Computed values

At the PBEsol on r2SCAN geometries level, 1/6[-1-12](111) slip in hafnium carbide HfC (Fm-3m) (remark: not checked against measurements) shows a generalized stacking fault energy (GSFE) at the end of the slip path, relaxed only normal to the fault plane of 2921 mJ/m².